DFT results

## O3-NaCoO2(11-20), 8.7 Å film
WC results
work function: 3.1 eV

## orthorhombic TiSi(100) (space group #65), 16.3 Å film
PBEsol results
work function: 3.9 eV

## Au2Ge2Te5 (space group P-3m1), (11-20) surface, 8.4 Å film
PBE results
work function: 4.7 eV

## hexagonal PdNiSi(10-10) (space group #189), 16.0 Å film
r2SCAN results
work function: 4.7 eV